According to rev-vdW-DF2, a single Mo dopant replacing a host atom 3.0 Å under the Ru(10-10) surface (remark: this method missed its lab check on pure metals) has an E_f(Mo_Ru) with respect to solid Mo and Ru of -0.46 eV and a segregation energy ΔE_seg referenced to a like site 4.6 Å beneath the surface (negative values favour this site) of -0.19 eV.
According to r2SCAN + defect scattering theory, Os on Rh's site in Rh in Fm-3m has a dilute-limit defect resistivity per at.% of 0.957 μΩ cm per at.%.
According to LAK + Boltzmann transport with a constant mean free path, YNiAl4 in Cmcm (r2SCAN structure, axes a < c < b) (remark: the same calculation in r2SCAN missed its lab check; so anisotropic that a polycrystal's value can lie far from the mean) has an ordinary Hall coefficient for B ∥ a and ω_cτ ≪ 1 at 295 K (R_H < 0 for electrons) of 1.77 ×10⁻¹⁰ m³/C, a low-field ordinary Hall constant at 295 K for a field applied along the b direction (positive if hole-like) of 0.983 ×10⁻¹⁰ m³/C, a low-field ordinary R_H (295 K, H ∥ c) of 1.77 ×10⁻¹⁰ m³/C and an ordinary Hall coefficient R_0 in the weak-field limit at 295 K, averaged over directions (negative for electron-like carriers) of 1.51 ×10⁻¹⁰ m³/C.
According to BEEF-vdW on rescaled rev-vdW-DF2 geometries, Pd in place of one Ni atom 0.5 Å below the Ni/Si-terminated NiSi(111) surface (axes b < a < c) (remark: the same calculation in rev-vdW-DF2 missed its lab check on pure metals) has a substitution energy of Pd for Ni relative to solid Pd and ferromagnetic bulk Ni of -0.10 eV and a segregation energy ΔE_seg referenced to a like site 4.0 Å beneath the surface (negative values favour this site) of -0.43 eV.
At the r2SCAN+rVV10 level, a free-standing (011) slab of polar orthorhombic (Pca21) Hf₀.₅Zr₀.₅O₂ with 8 cation layers (1 × (H⁺ attached to the negative side, F⁻ to the positive side) per 37 Å² cell, Hf and Zr occupying alternate planes, polar along c) (remark: not checked against measurements) shows an interlayer spacing between cation layers 1 and 2 (numbered from the positively polarized surface) of 1.394 angstrom, an interlayer spacing between cation layers 2 and 3 (numbered from the positively polarized surface) of 1.975 angstrom, an interlayer spacing between cation layers 3 and 4 (numbered from the positively polarized surface) of 1.722 angstrom, an interlayer spacing between cation layers 4 and 5 (numbered from the positively polarized surface) of 1.839 angstrom, an interlayer spacing between cation layers 5 and 6 (numbered from the positively polarized surface) of 1.735 angstrom and an interlayer spacing between cation layers 6 and 7 (numbered from the positively polarized surface) of 1.876 angstrom.
At the r2SCAN+rVV10 level, wurtzite AlN alloyed with Y at 33.3% of the cation sites ((0001) film, ε_xx = ε_yy = +1%, single SQS cell (Al₃₂Y₁₆N₄₈)) (remark: this method missed its lab check) shows an optical dielectric constant normal to the c-axis of 5.19 and an electronic contribution-only relative permittivity ε_∞,33, 3 ∥ c of 5.26.
At the r2SCAN+rVV10 level, wurtzite Al0.67Sc0.33N with Ga on 8.33% of the cation sites ((0001) film at 0% biaxial strain, one quasi-random Al28Sc16Ga4N48 cell, single domain) (remark: not checked against measurements) shows a piezoelectric coefficient e33 of 2.46 C/m², a piezoelectric coefficient e31 of -0.73 C/m², a piezoelectric coefficient e15 of -0.25 C/m² and a substrate-clamped piezoelectric coefficient (e31,f) of -2.28 C/m².
According to r2SCAN+rVV10, an unsupported ultrathin film of rutile-phase TiO₂ (P42/mnm) consisting of 6 cation planes parallel to (101) ((2×1) cell, 2 HCl(ads)/50 Å² on each side) (remark: not checked against measurements) has a mean bond distance from surface OH to its 2 neighbouring cations of 2.01 angstrom and a mean net Bader charge of OH bridging 2 cations at the surface of -0.64 e.
According to optB88-vdW//rev-vdW-DF2, bond scission in Mo(NH₂)I* to give MoI* and NH₂* on a β-Mo₂N(001) slab terminated by Mo and N atoms (remark: the same calculation in rev-vdW-DF2 missed its lab check; the program warned about an electronic state) has an activation energy from the adsorbed reactant of 1.14 eV.
At the scalar-relativistic PBE0 level, a free pair of neutral indium and bismuth atoms (head-on approach along the lowest potential curve found, at the stated c.m. energy) (remark: not checked against measurements; lacks spin-orbit coupling, which matters here) shows a distance of closest approach r_0 at E = 1 eV of 2.196 angstrom, a distance of closest approach r_0 at E = 3 eV of 2.048 angstrom, a distance of closest approach r_0 at E = 10 eV of 1.816 angstrom, a distance of closest approach r_0 at E = 30 eV of 1.568 angstrom and a distance of closest approach r_0 at E = 100 eV of 1.287 angstrom.
According to r2SCAN, an O atom (bonded to 1 Ga and 3 Zn; 3.73 Å from the defect) at interstitial H (charge -1; as H on metal; nearest metals Zn at 1.7 Å, Zn at 1.8 Å, Ga at 2.5 Å, Zn at 3.1 Å and Ga at 3.3 Å) in amorphous gallium-zinc oxide (1:1 Ga:Zn) (remark: such values missed their lab check; a learned potential made the glass; usually not the lowest form at this charge) has a NQCC C_Q for ¹⁷O of 2.76 MHz and an EFG tensor asymmetry of 0.75.
According to LC-ωPBE-D3(BJ)/SMD//B3LYP-D4 with no outer waters, the aqueous conversion of [CeF(H2O)7]³⁺ (square antiprismatic, singlet) to [CeF(H2O)6]³⁺ (pentagonal bipyramidal, singlet) (equation balanced using liquid H2O) (remark: not checked against measurements) has a standard ΔG at 25 °C of 7.3 kJ mol⁻¹.